DFT results

Within DFT (r2SCAN), N₂Zr₃ [#166] (at p = 1.5 GPa) is found to have a change in volume of -0.773 %. Within DFT (r2SCAN), GeSi₅ [#156] (at p = 0.5 GPa) is found to have a change in volume of -0.528 %.